Calculated properties

low quartz (silica), Cu(Si), charge +1, spin 2, about C2 symmetry, nucleus: O with 1 Si at 1.65 Å and 1 Cu at 1.74 Å, 1.74 Å from the atom with the most spin, mean of 2 alike by r2SCAN on HSE06 geometries (remark: a lower, rearranged state exists) → ¹⁷O quadrupolar coupling constant C_Q 4.50 MHz, local spin population from Voronoi analysis 0.463 electrons
TiO2:Bi,H (rutile, 1 Bi_Ti + 1 H_i in 8 f.u.), stress-free P1 structure, lowest-energy arrangement identified by r2SCAN+rVV10 (remark: not checked against measurements) → effective co-ordination number of bismuth 6, largest bismuth shift from the ideal position 0.06 Å, largest oxygen shift from the ideal position 0.38 Å, mean distance between hydrogen and its coordinating neighbours 0.978 Å, minimum bond length around H 0.978 Å, effective co-ordination number of hydrogen 1
NO on Al/Ni-terminated NiAl(110) by RPBE//rev-vdW-DF2 (remark: the same calculation in rev-vdW-DF2 missed its lab check) → chemisorption or physisorption energy (negative if bound) -1.06 eV, formation energy referenced to gas-phase NH3, H2O and H2 3.04 eV
gaseous SiH2Me, name: dihydrido(methyl)silicon by binary-encounter-Bethe (BEB) theory on Hartree-Fock orbitals with an ωB97M-V threshold (remark: not checked against measurements) → total electron-impact ionization cross section at 10 eV 0.343 Å², total electron-impact ionization cross section at 12 eV 0.661 Å², total electron-impact ionization cross section at 15 eV 1.48 Å², total electron-impact ionization cross section at 20 eV 3.24 Å², total electron-impact ionization cross section at 30 eV 5.61 Å², total electron-impact ionization cross section at 50 eV 7.19 Å²
gaseous Ga(SiMe3)Cl2, name: dichloro(trimethylsilyl)gallium by binary-encounter-Bethe (BEB) theory on Hartree-Fock orbitals with an ωB97M-V threshold (remark: not checked against measurements) → total electron-impact ionization cross section at 10 eV 0.0588 Å², total electron-impact ionization cross section at 12 eV 0.400 Å², total electron-impact ionization cross section at 15 eV 2.38 Å², total electron-impact ionization cross section at 20 eV 7.27 Å², total electron-impact ionization cross section at 30 eV 14.0 Å², total electron-impact ionization cross section at 50 eV 19.4 Å²
amorphous In-Ga-Zn oxide (In:Ga:Zn = 3:2:1), In atom (neighbours O at 2.09, 2.11, 2.13, 2.17, 2.40 and 2.55 Å; nearest metal Zn at 2.80 Å; 4.37 Å from the defect) at an O vacancy (charge +1; the missing O was bonded to 1 In, 1 Ga and 1 Zn; nearest metals In at 2.2 Å, Ga at 2.5 Å, Zn at 2.6 Å, Zn at 2.7 Å and In at 3.4 Å) by HSE06 on r2SCAN geometries (remark: a learned potential made the glass; it may ionize in a larger cell; this form is never the stable one in HSE06) → integrated s spin density within the atom's PAW sphere 0.010 electrons, α minus β p-electron population in the atom's PAW sphere 0.000 electrons, d-orbital spin population in the atom's PAW sphere 0.000 electrons
gaseous PtF3⁻, singlet, anion of: platinum trifluoride by ωB97M-V//ωB97X-D3(BJ) → electronic energy difference (triplet minus singlet) 0.39 eV
CH on the Si-terminated PtSi(011) surface (axes b < a < c) by r2SCAN+rVV10//rev-vdW-DF2 (remark: the same calculation in rev-vdW-DF2 missed its lab check; the surface itself rearranges) → formation energy referenced to gas-phase CH4 and H2 2.08 eV